First-principles data

Within r2SCAN+rVV10, a shorted capacitor of wurtzite AlN (0001) between Ti-ended TiN(111) electrodes (10 cation planes thick, rock-salt TiN strained to fit the film, abrupt single-domain model, planes counted from the interface that the polarization points away from) (remark: not checked against measurements) is found to have a Bader charge averaged over the cations in cation plane 7 of 2.40 e, a Bader charge averaged over the cations in cation plane 8 of 2.40 e, a Bader charge averaged over the cations in cation plane 9 of 2.40 e and a Bader charge averaged over the cations in cation plane 10 of 1.46 e.